Calculated properties

PtScLiSi (space group F-43m) / DFT (PBEsol) / static dielectric constant 23.6
CdLi2I4 (space group P-42m), +2.4% biaxial strain in the (001) plane, other dimensions held / DFT (LDA) / static dielectric constant 5.9
Na6OTe2 (space group Fm-3m) / DFT (r2SCAN) / static dielectric constant 13.4
LaTiBiO6 (space group P312) / DFT (PBEsol) / static dielectric constant 27.7
CaGaAsO (space group P63mc) / DFT (PBEsol) / static dielectric constant 14.5
PbHf3Ba4O12 (space group P4/mmm) / DFT (r2SCAN) / static dielectric constant 38.6
cubic CaSiO3 perovskite (space group Pm-3m) / DFT (PBEsol) / static dielectric constant 21.8; vs experiment: CaSiO3 (wollastonite, P-1): static permittivity = 6.6 (ceramic, at 1 MHz)
BaKP (space group F-43m) / DFT (PBEsol) (remark: doubtful) / static dielectric constant 10.7
ordered MgSe0.75Te0.25 (space group Cm), -0.5% uniaxial strain along [010] / DFT (PBEsol) / static dielectric constant 7.6
ZnBr3 (space group C2) / DFT (PBEsol) / static dielectric constant 6.2
CrVO4-type GaPO4 (space group Cmcm) / DFT (r2SCAN) / static dielectric constant 9.9; vs experiment: GaPO4 (P3121): static permittivity = 6.1 (along a, constant stress)
TaKF6 (space group Fm-3m) / DFT (PBEsol) / static dielectric constant 3.5